Q: What does HISS + transition-state theory with a kT/h prefactor give for an intact Si-Si bond near the interface of SiO2 atop strain-relaxed Si0.5Ge0.5(001) (0.7 Å into the Si0.5Ge0.5 from interface 2, total charge +1, reaction: Si-H-Si → Si-Si + H on a nearby anion) (remark: one path at one site in one model; not checked against measurements)?
A: The log10 of the zero-point-corrected forward rate per second (at 125 °C) is -12.4 and the log10 of the zero-point-corrected forward rate per second (at 400 °C) is -1.8.

Q: What does r²SCAN + transition-state theory with a kT/h prefactor give for an unsaturated bond on a Si atom bonded to three C atoms, close to the interface of SiO2 on the polar faces of 4H-SiC, model 3 (0.6 Å into the 4H-SiC from interface 1, the Si face, (0001), of 4H-SiC against SiO2, total charge 0, reaction: Si• + HF → Si-F + H) (remark: one path at one site in one model; the released atom ends up bonded, not free; not checked against measurements)?
A: The log10 of the zero-point-corrected forward rate per second (at 125 °C) is 2.0, the log10 of the zero-point-corrected forward rate per second (at 400 °C) is 6.7, the log10 of the zero-point-corrected reverse rate per second (at 125 °C) is -32.9 and the log10 of the zero-point-corrected reverse rate per second (at 400 °C) is -14.0.

Q: What does RPBE + transition-state theory with a kT/h prefactor give for a Si dangling bond back-bonded to three O atoms near the SiO2/Si(110) interface (4.3 Å into the amorphous SiO2 from interface 2, total charge 0, reaction: Si-H + HCl → Si-Cl + H2) (remark: one path at one site in one model; the reactants have a lower arrangement; not checked against measurements)?
A: The log10 of the zero-point-corrected forward rate per second (at 125 °C) is 2.6 and the log10 of the zero-point-corrected forward rate per second (at 400 °C) is 7.1.

Task: estimate the HSE06 + transition-state theory with a kT/h prefactor result for a Si dangling bond (backed by three Si) near the interface of HfO2 on Si(001) (0.7 Å into the Si from interface 2, the lower (001) face of Si against HfO2, total charge -1, reaction: Si-H + H in a bond of the channel → bare Si + H2) (remark: one path at one site in one model; only one step of a longer route, starting from an intermediate; this method missed its lab check).
Answer: log10 of the zero-point-corrected forward rate per second (at 125 °C) 1.3 and log10 of the zero-point-corrected forward rate per second (at 400 °C) 6.3

Task: estimate the HSE06 + transition-state theory with a kT/h prefactor result for a normal Si–O bond near the interface of SiO2 on Si0.75Ge0.25(001) with its lattice strained to that of Si (0.6 Å into the Si0.75Ge0.25 from interface 1, total charge 0, reaction: Si-O + HF → Si-F + H-O) (remark: one path at one site in one model; not checked against measurements).
Answer: log10 of the zero-point-corrected forward rate per second (at 125 °C) 0.5, log10 of the zero-point-corrected forward rate per second (at 400 °C) 5.8, log10 of the zero-point-corrected reverse rate per second (at 125 °C) 8.4 and log10 of the zero-point-corrected reverse rate per second (at 400 °C) 10.5